| Crystal | System | Method | Remark | IR intensity gained per cell (single-line equivalent at equal height) [km/mol] |
|---|---|---|---|---|
| (101) surface of α-cristobalite SiO₂ with 4.9 Q³ silanols/nm² | gain peak (mostly the antisymmetric Si-O stretch of O bonded to two Si) in the infrared difference spectrum (after less before, reacting groups only, field normal to the surface, 20 cm-1 line width) of the step O-H* + SiPh(OMe)3 → O-SiPh(OMe)2* + MeOH, 1.6 nm² per periodic cell | r2SCAN+rVV10 | not checked against measurements; the product may have lower forms | 270 |